{"formula": "Ti2Co4Al3", "sg": "P-3m1", "case": "neutral Co vacancy (8-fold site), 36-atom cell", "xc": "DFT-HSE06", "near-Fermi-level density of states (DOS, window half-width ≈ 0.4 eV) [states/eV per atom]": 0.240, "spin polarization near the Fermi level [%]": 62.21, "total spin magnetic moment of the cell [μB]": 17, "maximum local spin moment [μB]": 1.669}
{"formula": "phi-AgIn2", "sg": "I4/mcm", "xc": "HISS", "near-Fermi-level density of states (DOS, window half-width ≈ 0.4 eV) [states/eV per atom]": 0.323}
{"formula": "Ba3ScBi2O9", "sg": "P-3m1", "case": "neutral Ba vacancy (site 2 of 2), 30-atom cell", "xc": "DFT-r2SCAN", "near-Fermi-level density of states (DOS, window half-width ≈ 0.4 eV) [states/eV per atom]": 0.132}
{"formula": "Nb4Mo3Rh intermetallic", "sg": "Pmmm", "case": "point defect Mn_Mo (14-fold site), 1 of 12 replaced", "xc": "OFR2", "near-Fermi-level density of states (DOS, window half-width ≈ 0.4 eV) [states/eV per atom]": 0.676}
{"formula": "Ta3W2Mo", "sg": "Cmmm", "xc": "DFT-HSE06", "near-Fermi-level density of states (DOS, window half-width ≈ 0.4 eV) [states/eV per atom]": 0.640}
{"formula": "Hf3Ta3ZrV2", "sg": "R3", "xc": "DFT-PBEsol", "near-Fermi-level density of states (DOS, window half-width ≈ 0.4 eV) [states/eV per atom]": 1.293, "ΔE_mix vs. P3m1 HfTaZr and P3m1 HfTaV [meV/atom]": -14.06}
{"formula": "niobium diselenide", "sg": "P6_3/mmc", "case": "point defect Ru_Nb (site 2 of 2), 1 of 16 replaced", "xc": "r²SCAN+SOC", "near-Fermi-level density of states (DOS, window half-width ≈ 0.4 eV) [states/eV per atom]": 0.490}
{"formula": "LaNiCu11 intermetallic", "sg": "P-1", "case": "neutral point defect V_Cu (next to 8 Cu and 2 Ni), 26-atom simulation cell", "xc": "DFT-r2SCAN", "near-Fermi-level density of states (DOS, window half-width ≈ 0.4 eV) [states/eV per atom]": 0.382}
{"formula": "Mo2Ru2CN", "sg": "Pm", "case": "neutral point defect V_Ru (next to 1 C and 2 N), 36-atom simulation cell", "xc": "AM05", "near-Fermi-level density of states (DOS, window half-width ≈ 0.4 eV) [states/eV per atom]": 0.637}
{"formula": "WAlO4", "sg": "Cmmm", "case": "Sb substituting for W, 1 in 4", "xc": "vdW-DF-cx", "remark": "doubtful: the average over energy may be far from the value at the Fermi level itself, and can even change the other way", "near-Fermi-level density of states (DOS, window half-width ≈ 0.4 eV) [states/eV per atom]": 0.235}
{"formula": "HfTaFe4 intermetallic", "sg": "F-43m", "xc": "DFT-HSE06", "near-Fermi-level density of states (DOS, window half-width ≈ 0.4 eV) [states/eV per atom]": 0.432, "spin polarization near the Fermi level [%]": 36.86, "maximum local spin moment [μB]": 2.922}
{"formula": "TaWMo2C4 (tantalum tungsten molybdenum carbide)", "sg": "P3m1", "xc": "BLYP", "near-Fermi-level density of states (DOS, window half-width ≈ 0.4 eV) [states/eV per atom]": 0.353}